Simulation summary

HSE06 run on Au5Ag in Cmmm, No. 65, substitutional Pd on the Ag site, 1/6 substitution finished: substitutional energy = -0.30 eV
r2SCAN+D3(BJ) run on MoReS4 in Cm, sheet, 1 layer finished: ionization potential = 4.89 eV